MgYNi2Si2 in P-3m1, (11-20) surface, 6.0 Å film by BLYP => work function 3.45 eV
strontium metatantalate (SrTa2O6) in P-31m, no. 162, (11-20) surface, slab thickness = 7.9 Å by r2SCAN => surface energy 1.06 J/m2